ScHfTaO6 (space group P42nm) (+4.5% uniaxial strain along [100], other dimensions held) was studied in CAM-B3LYP, where its theoretical min. direct gap equals 8.210 eV. Within HSE06 hybrid DFT, NiO6SrTe (space group P312) (ε_biax = +3.6% in the (0001) plane, all other strains zero) is found to have a theoretical min. direct gap of 3.004 eV.